Formula	Symmetry	Method	Result
NiPdZnAl	P4mm	r²SCAN	G 51.5 GPa; Young's modulus 140 GPa; Poisson coefficient 0.36; crystallographic density Dx 8.31 g/cm³; bulk modulus 167 GPa; AU 4.7
Zr₃PdAu₂Al₃	P-62m, No. 189	r²SCAN	number of electrons in occupied 4d states per Zr atom 3.0; centre of gravity of the occupied Zr 4d states with respect to the Fermi energy -2.21 eV; number of electrons in occupied 4d states per Pd atom 9.2; centre of gravity of the occupied Pd 4d states with respect to the Fermi energy -4.30 eV; number of electrons in occupied 5d states per Au atom 9.4; centre of gravity of the occupied Au 5d states with respect to the Fermi energy -5.70 eV
EuNi₄B	P6/mmm, No. 191	r²SCAN	reflectance at 450 nm 54 %; reflectance at 550 nm 59 %; reflectance at 633 nm 57 %; reflectance at 650 nm 56 %
WNi₄Pd	F-43m, No. 216	r²SCAN	reflectance at 450 nm 60 %; reflectance at 550 nm 70 %; reflectance at 633 nm 63 %; reflectance at 650 nm 63 %
BiB3S6	P1	r²SCAN	cell volume per atom 17.5 Å³/atom
orthorhombic perovskite ScVO₃	-	r2SCAN+U	separation of the two highest valence bands in the VBM spin channel 0.00 eV
Sc4TeS2	Cmcm	r²SCAN	mean Bader charge on scandium atoms 1.33 e; mean Bader charge on tellurium atoms -1.69 e; mean Bader charge on sulfur atoms -1.82 e
Y2AuAl8	P4/mmm	r²SCAN	imaginary part of the dielectric constant due to interband transitions at 3 eV 22; imaginary part of the dielectric constant due to interband transitions at 5 eV 7.3
MnCr2RuO8	Cmmm	r2SCAN+U	ρλ figure of merit along the worst transport axis 64.0 ×10⁻¹⁶ Ω m²
Cs₂Br₅Cl₁₂	C2/m, No. 12	r2SCAN+rVV10	separation of the two highest valence bands in the VBM spin channel 0.00 eV
CsC₄O₃N₂H₄I	P-1, No. 2	r²SCAN	electric field gradient (EFG) Vzz at cesium nuclei 3.32 ×10²¹ V/m²; η of the EFG at Cs 0.56; absolute value of eQV_zz/h at the cesium nucleus 0.275 MHz; highest zero-field quadrupole resonance frequency of the Cs nuclei 0.057 MHz; electric field gradient (EFG) Vzz at iodine nuclei 5.85 ×10²¹ V/m²; η of the EFG at I 0.32
La5NSe4	I4/mmm	HSE06	calculated electronic band gap 0.00 eV
Tl₂MnScO₆	P1, No. 1	r²SCAN	average Bader volume of Tl 16.1 Å3; average Bader volume of Mn 8.0 Å3; average Bader volume of Sc 8.3 Å3; average Bader volume of O 12.5 Å3
KCaH3	Pnma	r²SCAN	mean Bader charge on potassium atoms 0.81 e; mean Bader charge on calcium atoms 1.50 e; mean Bader charge on hydrogen atoms -0.77 e
Ra₂AgF₈	Immm, No. 71	HSE06	calculated electronic band gap 2.79 eV
C₁₄H₂₁NO₃	P2₁, No. 4	r2SCAN+rVV10	E_form -0.28 eV/atom